We ran r2SCAN+rVV10 on AsH₃ adsorbate on the (101) surface of α-cristobalite SiO₂ with a single silanol coverage of 4.9 per nm² (non-dissociative adsorption, θ = 0.61 nm⁻²) and found that its E_def,surf is 0.04 eV, its adsorbate preparation energy is 0.01 eV, its interaction energy of adsorbate and substrate frozen in their adsorbed geometries is -0.34 eV, its nonlocal vdW term of the adsorption energy is -0.13 eV, its change in zero-point energy upon adsorption is 0.04 eV and its top harmonic vibrational wavenumber of the adsorbate is 2239 1/cm. When a C atom (bonded to 3 H and C; one of 2 alike) of intact adsorbed AlMe2(OiPr) on amorphous InGaZnO4 with 6.9 OH per nm² (coverage 0.86 per nm²) is calculated with HSE06 ΔSCF on r2SCAN+rVV10 geometries (remark: its lab check passed, but had no case like this; one small patch, and a learned potential made the glass; the surface is metastable, as it has a lower form; a bond of the surface opens), the C 1s binding energy (referenced to the vacuum level of the adsorbate-free surface, calibrated to one measured line) is 289.47 eV.